Computed values

formula; case; method; remark; result
vacant O site in amorphous Ga2O3; S6 (180-atom structural model); r²SCAN + transition-state theory; "a learned potential made the glass; not checked against measurements; corrected for the glass's own relaxation"; "log10 D (cm²/s) at 100 °C, q = +2 -26.3; log10 D (cm²/s) at 200 °C, q = +2 -21.0; log10 D (cm²/s) at 300 °C, q = +2 -17.5; log10 D (cm²/s) at 400 °C, q = +2 -15.1"
substitutional Ge on one Sc site 2.6 Å below the Sc-terminated ScSi(010) surface; axes c < a < b; rev-vdW-DF2; "this method missed its lab check on pure metals; run without spin, though it may be magnetic; reference state: run without spin, though it may be magnetic"; impurity segregation energy, E(this site) − E(same site type 4.8 Å deep) -0.21 eV